First-principles data

Compound & Symmetry & System & Theory & Remark & ²⁹Si Fermi contact term [MHz] & Axial component b of the ²⁹Si hyperfine tensor (A∥ = a + 2b) [MHz] \\
\hline
diamond cubic Si & Fd$\bar{3}$m & Ni-Zn pair ($\mathrm{Ni_{i}}$–$\mathrm{Zn_{Si}}$), charge 0, spin 1, about C3v symmetry, nucleus: Si with 4 Si at 2.34 to 2.36 Å, 4.92 Å from the atom with the most spin, mean of 3 alike & DD-PBE0 on HSE06 geometries & the ground state is unsure; the isotropic part lacks core polarization & -8.13 & -1.98 \\